First-principles data

## Zr2TiNiPd3As4 [Pm]
DFT (r2SCAN) results
elastic constant C11: 176 GPa
elastic constant C12: 102 GPa
elastic constant C13: 95.5 GPa
elastic constant C22: 207 GPa
elastic constant C23: 114 GPa
elastic constant C33: 242 GPa

## cubic TiCu₂Au [No. 225]
DFT (r2SCAN) results
elastic constant C11: 189 GPa
elastic constant C12: 160 GPa
elastic constant C44: 112 GPa

## tetragonal YAu₂Zn₂ [No. 139]
DFT (r2SCAN) results
elastic constant C11: 112 GPa
elastic constant C12: 97.8 GPa
elastic constant C13: 92.3 GPa
elastic constant C33: 163 GPa
elastic constant C44: 36.8 GPa
elastic constant C66: 40.3 GPa

## chalcopyrite CuAlS2 [I-42d]
DFT (r2SCAN) results
elastic constant C11: 118 GPa
elastic constant C12: 69.9 GPa
elastic constant C13: 73.7 GPa
elastic constant C33: 124 GPa
elastic constant C44: 52.9 GPa
elastic constant C66: 52.1 GPa

## cubic CuGaCr₄Se₈ [No. 216]
DFT (r2SCAN) results
elastic constant C11: 119 GPa
elastic constant C12: 58.5 GPa
elastic constant C44: 44.5 GPa

## Ca2MnAsO6 [P21/m]
r²SCAN+U results
elastic constant C11: 272 GPa
elastic constant C12: 97.6 GPa
elastic constant C13: 112 GPa
elastic constant C22: 326 GPa
elastic constant C23: 100 GPa
elastic constant C33: 277 GPa

## monoclinic La₆P₅Te [No. 12]
r²SCAN+rVV10 results
elastic constant C46: 20.1 GPa

## monoclinic Y₄GeTeS₂ [No. 10]
DFT (r2SCAN) results
elastic constant C44: 61.9 GPa
elastic constant C55: 62.6 GPa
elastic constant C66: 52.2 GPa
elastic constant C15: -19.6 GPa
elastic constant C25: 19.2 GPa
elastic constant C35: 4.6 GPa

## monoclinic Ca₄MgIn [No. 12]
DFT (r2SCAN) results
elastic constant C46: 0.5 GPa

## monoclinic Co₅SbO₈ [No. 15]
r²SCAN+U results
elastic constant C44: 47.5 GPa
elastic constant C55: 58.1 GPa
elastic constant C66: 72.2 GPa
elastic constant C15: 24.6 GPa
elastic constant C25: -19.0 GPa
elastic constant C35: 8.8 GPa

## Ba2Sr5Ca4 [C2/m]
DFT (r2SCAN) results
elastic constant C11: 27.2 GPa
elastic constant C12: -0.3 GPa
elastic constant C13: 7.2 GPa
elastic constant C22: 27.0 GPa
elastic constant C23: 7.7 GPa
elastic constant C33: 20.9 GPa

## monoclinic Pb₂Mn₃(HPO₄)₂(PO₄)₂ [No. 14]
r²SCAN+U results
elastic constant C44: 38.4 GPa
elastic constant C55: 42.4 GPa
elastic constant C66: 25.5 GPa
elastic constant C15: -5.6 GPa
elastic constant C25: -17.4 GPa
elastic constant C35: 10.1 GPa

## hexagonal YNiCu [No. 187]
DFT (r2SCAN) results
elastic constant C11: 145 GPa
elastic constant C12: 120 GPa
elastic constant C13: 72.4 GPa
elastic constant C33: 109 GPa
elastic constant C44: 29.4 GPa

## triclinic NaSn(C₂O₄)F·H₂O [No. 2]
r²SCAN+rVV10 results
elastic constant C24: -0.8 GPa
elastic constant C25: -5.0 GPa
elastic constant C26: 0.4 GPa
elastic constant C34: -6.6 GPa
elastic constant C35: -5.4 GPa
elastic constant C36: 1.4 GPa

## orthorhombic Sc₅Ni₂Te₂ [No. 62]
DFT (r2SCAN) results
elastic constant C11: 126 GPa
elastic constant C12: 59.8 GPa
elastic constant C13: 45.3 GPa
elastic constant C22: 111 GPa
elastic constant C23: 54.1 GPa
elastic constant C33: 129 GPa

## orthorhombic Fe₆NiPt₅ [No. 71]
DFT (r2SCAN) results
elastic constant C11: 269 GPa
elastic constant C12: 173 GPa
elastic constant C13: 187 GPa
elastic constant C22: 310 GPa
elastic constant C23: 170 GPa
elastic constant C33: 271 GPa